Computed values

DFT-r2SCAN gives 4H-SiC(0001) substrate with an Mo(110) contact and interstitial fluorine at their interface (0.61×10¹⁴ per cm²) (remark: another sort of site lies lower; the contact is strongly strained; the reference site may not be converged; an idealized interface; this method failed its lab check on Si and Ge) a segregation energy E_seg referenced to 4H-SiC bulk (negative = favors interface) of -3.89 eV and an E_seg (from bulk Mo) of -4.17 eV.
r2SCAN+rVV10 with HSE06 band edges gives a RuIn3(100)/K2PtS2(001) heterostructure a valence band step from K2PtS2 to RuIn3 of 1.31 eV and a conduction band step from K2PtS2 to RuIn3 of -0.54 eV.
r2SCAN+rVV10 gives 1L WSe2 with a LaYO3(110) overlayer (remark: an idealized interface; this method failed its lab check) an inverse areal capacitance of the interface with ions held fixed of 10.2 m²/F and a frozen-ion interfacial contribution to the equivalent oxide thickness of 3.5 Å.
DFT-r2SCAN gives the Ag host with Si solute a dγ_SF/dc of -0.744 mJ/m² per at.%, a stacking fault energy of the pure metal of 18.212 mJ/m² and a lattice volume expansion per solute atom of -2.761 Å^3.
DFT-r2SCAN gives the Sn/InAs(100) interface an interfacial energy of 0.18 J/m^2.
r2SCAN+rVV10 predicts that MoO3(100) with a Fe(110) overlayer has a shortest distance across the interface of 1.94 Å and a dipole potential step across the interface of -1.41 eV.
r2SCAN+rVV10 predicts that La2Sn2O7(100) with a WO3(001) overlayer has a separation work of 1.22 J/m^2, a shortest distance across the interface of 1.96 Å and a dipole potential step across the interface of 0.38 eV.
r2SCAN+rVV10 gives WC(10-10) with a BeO(11-20) overlayer (remark: an idealized interface; this method failed its lab check) an inverse areal capacitance of the interface with ions held fixed of 0.1 m²/F and a frozen-ion interfacial contribution to the equivalent oxide thickness of 0.0 Å.